DFT results

## hydroxylated (101) face of α-cristobalite SiO2 with 4.9 OH nm⁻² present as single silanols, band of the O-H stretch of OH bonded to Hf and Si (one mode per cell) at the reacting site before the step Hf-O-H* + TiCl4 → Hf-O-TiCl3* + HCl (earlier: HfCl4 binds at O-H and loses Cl as HCl, then H2O replaces the grafted group's Cl with OH, releasing HCl (three times)), 1.6 nm² per periodic cell
PBEsol results
remark: such values missed their lab check in r2SCAN+rVV10
harmonic wavenumber: 3541 cm-1